| crystal | space group | system | method | remark | result |
|---|---|---|---|---|---|
| hexagonal La-Li-Al compound LaLi3Al2 | P6/mmm, No. 191 | -0.5% strain applied along the [11-20] axis | HSE06 hybrid DFT | - | volume 21 A^3/atom |
| NaCl-type mercury telluride | - | external pressure of 1 GPa | SCAN | - | electronic DOS in a window of about ±0.2 eV centered on the Fermi energy 0.564 states/eV per atom; mean Fermi velocity ⟨v_F⟩ 8.677 10⁵ m/s |
| orthorhombic Cd4MgHgBe2Te8 | Imm2, No. 44 | +2.4% [001]/[010] shear strain | PBE0 | - | theoretical energy gap 2.3 eV |
| Nb4Ge3 | I4/mmm | - | PET-OMat-S (machine-learned potential) | - | lowest ω_opt(Γ) (< 0 if imaginary) 82.49 cm-1 |
| C10ZnMn2O10 | P-1 | - | HSE06 hybrid DFT | - | theoretical lowest direct bandgap 4.165 eV |
| trigonal CV2 | P-3m1, No. 164 | +2.4% strain applied along the [0001] axis | PBEsol+DMFT | - | largest local d moment surviving at long times in the paramagnet 0.137 μ_B; instantaneous d-shell moment (maximum over sites) 1.775 μ_B; quasiparticle mass enhancement factor m*/m_b 1.214 |
| rhombohedral silver gold selenide (Ag3AuSe2) | R32, No. 155 | - | SevenNet-l3i5 (machine-learned potential) | - | bulk elastic modulus 50 GPa |
| cubic Ca-Au-In compound Ca2Au6In | Fm-3m, No. 225 | - | r2SCAN meta-GGA | - | volume 23 A^3/atom |
| monoclinic ruthenium palladium germanide (RuPd3Ge4) | Pm, No. 6 | biaxially strained by +3% in the (001) plane | r2SCAN meta-GGA | - | electronic DOS in a window of about ±0.2 eV centered on the Fermi energy 0.402 states/eV per atom; strain energy per atom 17.41 meV atom⁻¹; mean in-plane normal stress in the tension-positive convention 5.724 GPa |
| tetragonal lutetium chromium carbide (LuCr4C4) | I4/m, No. 87 | - | vdW-DF2 | doubtful: it includes the strain energy of another functional's geometry | ΔH_f -0.2 eV atom⁻¹ |
| orthorhombic La-Ir-Pb compound LaIrPb2 | Cmcm, No. 63 | - | optB86b-vdW | - | theoretical energy gap 0.0 eV |
| K2NiF4-type Sr2CrO4 | - | collinear up-up-down state | HSE06 hybrid DFT | - | max. atomic spin moment m_s 1.639 μ_B |
| tetragonal LiLa2AgO2S2 | P-4m2, No. 115 | - | HSE06+BSE | - | refractive index n at 589 nm with electron-hole interaction 2.508 |
| RuIr | P-3m1 | - | SCAN | doubtful: the average over energy may be far from the value at the Fermi level itself, and can even change the other way | electronic DOS in a window of about ±0.2 eV centered on the Fermi energy 0.786 states/eV per atom |
| monoclinic AuSbTe | C2/m, No. 12 | - | PET-OMAD-S (machine-learned potential) | - | volume 28 A^3/atom |
| orthorhombic In5GaP4Sb2 | Pmm2, No. 25 | +1.6% (010) biaxial strain, out-of-plane dimension fixed | DFT (PBEsol) | - | strain energy per atom 5.497 meV atom⁻¹; mean in-plane normal stress in the tension-positive convention 2.010 GPa |
| hexagonal Au-Zn compound Au5Zn | P-62m, No. 189 | - | AM05 | without LO-TO splitting | highest Γ-point phonon frequency 177 cm-1 |
| orthorhombic In6AsS4 | Cmcm, No. 63 | - | DFT (PBEsol) | - | density 5.433 g/cm3; nearest-neighbor distance averaged over all atoms 2.624 Å; a 4.043 Å; cell parameter along the b axis 15.12 Å; length of lattice vector c 17.84 Å; avg. 1NN shell distance (In site) 2.891 Å |
| Na2ZnSiS4 | Pc | on the lattice of Ag2ZnSiS4 | DFT (PBEsol) | - | theoretical lowest direct bandgap 3.451 eV |
| CoPt2Cu | P4/mmm | - | PBEsol+SOC | - | net magnetization 0.6 μB per atom |
| tetragonal SmAsSe | P4/nmm, No. 129 | biaxially strained by -3.6% in the (001) plane | DFT (PBEsol) | - | ε_zz (z normal to the (001) plane) 3.594 % |
| cubic Cs3SF | Pm-3m, No. 221 | - | r2SCAN meta-GGA | - | conduction-band effective mass 0.30 m0 |
| trigonal Nb-Mo compound Nb5Mo | P-3m1, No. 164 | - | HSE06 hybrid DFT | - | bulk elastic modulus 196 GPa |
| rhombohedral SnCd4S3Se2 | R3m, No. 160 | - | r2SCAN meta-GGA | - | volume 28 A^3/atom |